Calculated properties

BaLa2O4 in Fd-3m, (100) surface by r2SCAN meta-GGA (remark: may be polar) -> surface energy 1.0 J/m2